## Ga2SiS (space group I-42d), at 300 K
DFT-r2SCAN results
frequency below which heat is carried in 100 nm grains (50%): 68 cm-1
frequency below which heat is carried in 100 nm grains (90%): 130 cm-1

## Cu2HfIn (space group Fm-3m)
PBEsol with spin–orbit coupling results
highest phonon energy: 24 meV

## Zr5Te6 (space group P-3m1), at a temperature of 600 K
r2SCAN+rVV10 results
remark: metallic, and in good metals electrons carry most of the heat; the lattice part leaves out scattering by electrons, so may be too high
lattice thermal conductivity within one 100 nm grain (a): 0.57 W/(m K)
lattice thermal conductivity within one 100 nm grain (b): 0.57 W/(m K)
lattice thermal conductivity within one 100 nm grain (c): 0.99 W/(m K)

## Ge2Sb2Se5 (space group P-3m1), at a temperature of 300 K
r2SCAN+rVV10 results
lattice thermal conductivity: 1.6 W/(m K)
isotopically pure lattice thermal conductivity: 1.6 W/(m K)
lattice thermal conductivity in 100 nm grains: 1.4 W/(m K)
lattice thermal diffusivity: 0.99 mm²/s
isochoric heat capacity: 1.58 MJ/(m³ K)
heat capacity weighted anharmonic linewidth percent of frequency: 4.0

## MgHgSi2P4 (space group I-4)
DFT-r2SCAN results
rms displacement along one axis at 298 K (Mg): 0.107 Å
rms displacement along one axis at 298 K (Hg): 0.121 Å
rms displacement along one axis at 298 K (Si): 0.082 Å
rms displacement along one axis at 298 K (P): 0.088 Å

## RbCdZrF7 (space group Cmcm), hole-type charge carriers
HSE06 with spin–orbit coupling results
remark: The holes are so heavy that they may hop rather than move in bands, which the calculation assumes
Seebeck coefficient at 600 K (doping 1e+18 per cm³): 815 μV/K
Seebeck coefficient at 600 K (doping 1e+19 per cm³): 616 μV/K
Seebeck coefficient at 600 K (doping 1e+20 per cm³): 418 μV/K
Seebeck coefficient at 600 K (doping 1e+21 per cm³): 213 μV/K

## Y6Ru5Rh (space group Cmmm)
DFT-r2SCAN results
nearest neighbours (Y–Ru): 2.93 Å
nearest neighbours (Y–Rh): 2.95 Å

## SnO (space group Pmn21)
r2SCAN+rVV10 and r2SCAN results
electron Frohlich coupling: 0.715
electron polaron binding: 41 meV
electron polaron mass: 0.40 m_e
hole Frohlich coupling: 1.15
hole polaron binding: 67 meV
hole polaron mass: 1.1 m_e

## BaPd2P4 (space group I4/mmm), electrons as charge carriers
HSE06 with spin–orbit coupling results
Seebeck coefficient at 600 K (doping 1e+18 per cm³): 37 μV/K
Seebeck coefficient at 600 K (doping 1e+19 per cm³): 37 μV/K
Seebeck coefficient at 600 K (doping 1e+20 per cm³): 37 μV/K
Seebeck coefficient at 600 K (doping 1e+21 per cm³): -10 μV/K

## monoclinic Ga2S3 (space group Cc)
DFT-r2SCAN results
remark: signs depend on the cell's orientation
piezoelectric stress coefficient (e11): 0.16 C/m²
piezoelectric stress coefficient (e12): 0.07 C/m²
piezoelectric stress coefficient (e13): -0.09 C/m²
piezoelectric stress coefficient (e15): 0.09 C/m²
piezoelectric stress coefficient (e24): 0.13 C/m²
piezoelectric stress coefficient (e26): 0.02 C/m²

## AgMnCrS4 (space group Imma), at 600 K
DFT-r2SCAN results
median free path (heat carriers): 22 nm
median speed (heat carriers): 2.2 km/s
median lifetime (heat carriers): 9.0 ps

## K4SiO4 (space group P21/c)
DFT-HSE06 results
electronic permittivity: 2.41
refractive index: 1.55
birefringence: 0.008
reflectance below the gap: 0.047
electronic polarisability: 12.0 Å³ per formula unit